At the DFT-r2SCAN level, the (110) face of Zr<sub>2</sub>AuZn (P4/mmm, tetragonal) (4.4 Å thick film) shows a density of states within about 0.2 eV of the Fermi level of 1.755 states/eV per atom.
According to SOGGA11, BeSiAs<sub>2</sub> (Pmn2<sub>1</sub>, orthorhombic) has a shear modulus (Hill average) of 48.74 GPa, a Young's modulus (Hill average) of 122.5 GPa, a highest zone-centre vibration of the computed cell of 564.9 cm⁻¹, a Poisson's ratio (Hill average) of 0.257, a longitudinal speed of sound in a polycrystal of 6.014 km/s and a transverse speed of sound in a polycrystal of 3.442 km/s.
At the PET-MAD-S 1.6 (machine-learned potential) level, BeCdGe2As4 (I-4) shows an energy of formation of -0.16 eV/atom.
According to DFT-HSE06, the (110) face of Ag<sub>3</sub>CuAl<sub>3</sub> (I4mm, tetragonal) (4.2 Å thick film) (remark: doubtful: it includes the strain energy of another functional's geometry) has a surface energy of 0.90 J/m2.